gas-phase reaction CoHF → Co + HF
functional: r²SCAN-D4//PBE0-D3(BJ)
remark: not checked against measurements
ΔH_rxn at 298 K: 181.5 kJ/mol

gas-phase reaction BH2I → BH + HI
functional: CCSD(T)//PBE0-D3(BJ)
remark: not checked against measurements
ΔH_rxn at 298 K: 397.8 kJ/mol

gas-phase reaction SiMe3(OEt) + H2O → SiMe2(OH)(OEt) + CH4
functional: PBE0-D3(BJ)
ΔH_rxn at 298 K: -106.1 kJ/mol
reaction entropy change at 298 K, 1 bar: -7 J/(mol K)

gas-phase reaction Mo(CH2CHCH2)4 → Mo(CH2CHCH2)2(CH2CHCH) + CH3CHCH2
functional: r²SCAN-D4//PBE0-D3(BJ)
remark: not checked against measurements
Δ_rH(298 K): 145.0 kJ/mol

gas-phase reaction Al(CH3)3 + SiH3OSiOSiH3 → Al(Si(CH3)(OSiH3)2)(CH3)2, second reactant: a molecular model of a twofold Si, which is a silylene; surface modeled: silica
functional: PW6B95-D3(BJ)//ωB97X-D3(BJ)
remark: not checked against measurements; the new group bends back onto the metal, which a surface may not allow
Δ_rH(298 K): -136.2 kJ/mol

gas-phase reaction cyclo[CH(SiCl3)CHCHCHCH] → Cp + SiCl3
functional: RPBE//PBE0-D3(BJ)
remark: not checked against measurements
Δ_rH(298 K): 242.2 kJ/mol

gas-phase reaction Al(EtCp) → Al + EtCp
functional: ωB97M-V//PBE0-D3(BJ)
remark: not checked against measurements
Δ_rH(298 K): 393.3 kJ/mol

gas-phase reaction Al(C2H5)2Br → AlH(C2H5)Br + C2H4
functional: PBE0-D3(BJ)
remark: the same calculation in ωB97M-V missed its lab check
Δ_rH(298 K): 139.4 kJ/mol
ΔS at 298 K and 1 bar: 152 J/(mol K)

silyl-transfer reaction Ga(CH3)3 + SiH2Cl2 → Ga(SiHCl2)(CH3)2 + CH4 in the gas phase
functional: PW6B95-D3(BJ)//ωB97X-D3(BJ)
remark: not checked against measurements
Δ_rH(298 K): -36.0 kJ/mol

gas-phase reaction Zr(NMe2)4 → ZrH(NMe2)3 + MeN=CH2
functional: CCSD(T)//PBE0-D3(BJ)
remark: not checked against measurements
ΔH_rxn at 298 K: 184.8 kJ/mol

the gas-phase reaction Pd(acac)2 + HF → PdF(acac) + Hacac, acac: acetylacetonato
functional: ωB97M-V//PBE0-D3(BJ)
remark: not checked against measurements
ΔH_rxn at 298 K: 151.0 kJ/mol
free energy change ΔG for the reaction at 298 K, 1 bar: 128 kJ/mol
free energy change ΔG for the reaction at 500 K, 1 bar: 111 kJ/mol
free energy change ΔG for the reaction at 700 K, 1 bar: 95 kJ/mol

the gas-phase reaction W(NtBu)2(NMe2)2 + SiH4 → W(NtBu)2H(NMe2) + SiH3(NMe2)
functional: r²SCAN-D4//PBE0-D3(BJ)
remark: not checked against measurements
ΔH_rxn at 298 K: 27.1 kJ/mol

gas-phase reaction Ni(dmamp)2 + NH3 → Ni(NH2)(dmamp) + Hdmamp, dmamp: 1-dimethylamino-2-methyl-2-propoxo
functional: ωB97M(2)//PBE0-D3(BJ)
remark: not checked against measurements; far from the other functionals; a ground state's spin is unsure
ΔH_rxn at 298 K: 170.1 kJ/mol

gas-phase reaction MoOF4 + cyclo[NHSiH2NHSiH2] → MoO(NHSiH2NHSiH2F)F3, second reactant: a molecular model of a silazane ring of two Si; surface modeled: silicon nitride
functional: PW6B95-D3(BJ)//ωB97X-D3(BJ)
remark: not checked against measurements; the new group bends back onto the metal, which a surface may not allow; a structure keeps a stray imaginary mode
Δ_rH(298 K): -167.8 kJ/mol

gas-phase formation of WHCl4 and SiCl(CH3)3 from WCl5 and SiH(CH3)3 via ligand exchange
functional: ωB97M-V//ωB97X-D3(BJ)
remark: not checked against measurements; strong spin-orbit coupling is left out
Δ_rH(298 K): -37.0 kJ/mol
reaction Gibbs energy Δ_rG at 100 °C and 1 bar: -44.5 kJ/mol
reaction Gibbs energy Δ_rG at 200 °C and 1 bar: -46.6 kJ/mol
reaction Gibbs energy Δ_rG at 300 °C and 1 bar: -48.7 kJ/mol
reaction Gibbs energy Δ_rG at 400 °C and 1 bar: -50.8 kJ/mol

gas-phase reaction TiCl4 + Si(CH3)(OSiH3)3 → Ti(CH3)Cl3 + SiCl(OSiH3)3, second reactant: a molecular model of a methyl; surface modeled: a low-k organosilicate
functional: PBE0-D3(BJ)//ωB97X-D3(BJ)
remark: not checked against measurements
Δ_rH(298 K): 66.4 kJ/mol

gas-phase reaction CH3C(CH2)NC(CH3)NCCH2 → CH3C(CH2)NCCH2 + CH2CNH
functional: rev-vdW-DF2//PBE0-D3(BJ)
remark: not checked against measurements
Δ_rH(298 K): 115.7 kJ/mol

gas-phase reaction SiCl3OH → SiCl2O + HCl
functional: ωB97M-V//PBE0-D3(BJ)
remark: not checked against measurements
Δ_rH(298 K): 285.3 kJ/mol

gas-phase reaction Al(CH3CH(CH2)CH3)2(CH3O) → Al(CH3O) + CH3CH(CH3)CH2CH2CH(CH3)CH3
functional: optB88-vdW//PBE0-D3(BJ)
remark: not checked against measurements
Δ_rH(298 K): 71.3 kJ/mol

gas-phase reaction W(NEt2)5 → W(NHEt)(NEt2)4 + C2H4
functional: PBE0-D3(BJ)
remark: not checked against measurements
ΔH_rxn at 298 K: 50.5 kJ/mol
reaction entropy change at 298 K, 1 bar: 184 J/(mol K)

gas-phase reaction RhCl(CO)2 → Rh(CO)2 + Cl
functional: PBE0-D3(BJ)
remark: not checked against measurements
Δ_rH(298 K): 359.6 kJ/mol
ΔS at 298 K and 1 bar: 134 J/(mol K)

gas-phase reaction cyclo[CH2CH2CH2CH2CH2CH2CHCH] → cyclo[CH2CH2CH2CHCHCH2CHCH] + H2
functional: PBE0-D3(BJ)
remark: not checked against measurements
Δ_rH(298 K): 120.8 kJ/mol
ΔS at 298 K and 1 bar: 123 J/(mol K)

gas-phase reaction SbH2(NiPr2) → SbH3 + iPrN=CMe2
functional: r²SCAN-D4//PBE0-D3(BJ)
remark: not checked against measurements
ΔH_rxn at 298 K: 36.0 kJ/mol

gas-phase reaction ZnH(OtBu) → ZnH(OH) + Me2C=CH2
functional: r²SCAN-D4//PBE0-D3(BJ)
remark: not checked against measurements
ΔH_rxn at 298 K: 60.1 kJ/mol

the gas-phase reaction CH3C(O)CHCO → OCCHCO + CH3
functional: ωB97M(2)//PBE0-D3(BJ)
remark: not checked against measurements
Δ_rH(298 K): 358.0 kJ/mol

gas-phase reaction Bi(NMe2)3 + NH3 → Bi(NH2)(NMe2)2 + HNMe2
functional: CCSD(T)//PBE0-D3(BJ)
remark: not checked against measurements
ΔH_rxn at 298 K: 5.8 kJ/mol

the gas-phase reaction ZnH(iBu) → Zn + isobutane
functional: CCSD(T)//PBE0-D3(BJ)
remark: not checked against measurements
ΔH_rxn at 298 K: -26.6 kJ/mol

gas-phase reaction SiCl3(CH2CH2CH3) + cyclo[NHSiH2NHSiH2] → SiCl2(CH2CH2CH3)(cyclo[NSiH2NHSiH2]) + HCl, second reactant: a molecular model of a silazane ring of two Si; surface modeled: silicon nitride
functional: r²SCAN-D4//ωB97X-D3(BJ)
remark: not checked against measurements; a structure keeps a stray imaginary mode
Δ_rH(298 K): 1.9 kJ/mol

gas-phase reaction RhF3 + SiH4 → RhHF2 + SiH3F
functional: PBE0-D3(BJ)
remark: not checked against measurements
ΔH_rxn at 298 K: -191.4 kJ/mol
reaction entropy change at 298 K, 1 bar: 9 J/(mol K)

gas-phase reaction SiMe2(OMe)2 + HF → SiMeF(OMe)2 + CH4
functional: r²SCAN-D4//PBE0-D3(BJ)
ΔH_rxn at 298 K: -161.9 kJ/mol

gas-phase reaction of IrH(PF3)3 with H2 giving the oxidative-addition product IrH3(PF3)3
functional: PBE0-D3(BJ)//ωB97X-D3(BJ)
remark: the same calculation in ωB97M-V missed its lab check on transition metals' reaction enthalpies
Δ_rH(298 K): -124.1 kJ/mol

gas-phase reaction HfCp2Cl2 + SiH3OH → Hf(OSiH3)CpCl2 + CpH, second reactant: a molecular model of a lone silanol, in its smallest model; surface modeled: silica
functional: ωB97M-V//ωB97X-D3(BJ)
remark: not checked against measurements
Δ_rH(298 K): -13.5 kJ/mol
reaction Gibbs energy Δ_rG at 100 °C and 1 bar: -25.6 kJ/mol
reaction Gibbs energy Δ_rG at 200 °C and 1 bar: -27.7 kJ/mol
reaction Gibbs energy Δ_rG at 300 °C and 1 bar: -29.6 kJ/mol
reaction Gibbs energy Δ_rG at 400 °C and 1 bar: -31.3 kJ/mol